Computed values

With HISS, we obtain for the (110) surface of Ca5Ag (space group P4/mmm) (10.6 Å film) a calculated energy gap of 0.0 eV. With PBEsol+DMFT, we obtain for the Al3NiMn2(110) surface (space group P4/mmm, #123) (thickness t = 5.9 Å) a calculated energy gap of 0.0 eV. Calculations on a (110) slab of PtZr2Mg (about 12 Å thick, with calcium in place of the outermost magnesium) with PBEsol yield a calculated energy gap of 0.0 eV. Calculations on CdTlKSiS4 (space group I222, #23) with HSE06 yield a calculated energy gap of 3.8 eV. With HSE06, we obtain for the AlNiTh(10-10) surface (space group P-62m, #189) (thickness t = 12.0 Å) a calculated energy gap of 0.0 eV. Calculations on the HgSb2(110) surface (space group I41/amd, #141) (thickness t = 4.1 Å) with HSE06 yield a calculated energy gap of 1.1 eV. With HISS, we obtain for a nanosheet of ZnYPS (space group R-3m, #166) (1L nanosheet) a calculated energy gap of 2.2 eV. Calculations on the CrKO2(11-20) surface (space group P63/mmc, #194) (thickness t = 4.6 Å) with r²SCAN (remark: not the ground state) yield a calculated energy gap of 0.5 eV.